Calculated properties

monoclinic ZrO2 (P21/c), Ti on Zr's site next to interstitial O, charge +1, spin 1/2, about C1 symmetry, nucleus: Ti with 7 O at 1.87 to 2.35 Å, part of the defect, 2.98 Å from the atom with the most spin
functional: HSE06 hybrid DFT
remark: transition-metal guests' couplings missed their lab check
isotropic hyperfine parameter a for ⁴⁷Ti: 0.73 MHz
axial component of the ⁴⁷Ti hyperfine tensor, (A∥ − a_iso)/2: 0.10 MHz

rutile (TiO2), ruthenium-for-titanium substitution, charge +2, spin 1, about C2 symmetry, nucleus: Ti with 6 O at 1.83 to 2.12 Å, 3.04 Å from the atom with the most spin, mean of 2 alike
functional: HSE06 hybrid DFT
remark: hardly checked against measurements for such a metal
isotropic hyperfine parameter a for ⁴⁷Ti: -5.12 MHz
axial component of the ⁴⁷Ti hyperfine tensor, (A∥ − a_iso)/2: -0.75 MHz

ferroelectric orthorhombic HfO2, titanium-for-hafnium substitution adjacent to an oxygen vacancy, charge -1, spin 1/2, on the O site with 4 Hf at a mean 2.18 Å, about C1 symmetry, nucleus: Ti with 6 O at 1.99 to 2.56 Å, part of the defect and with the most spin
functional: PBEsol on HSE06 geometries
remark: transition-metal guests' couplings missed their lab check; much of the isotropic part may be the PAW potential's error; the electron may be partly the host's own; the orbital term is left out, and may be large
isotropic hyperfine parameter a for ⁴⁷Ti: 26.1 MHz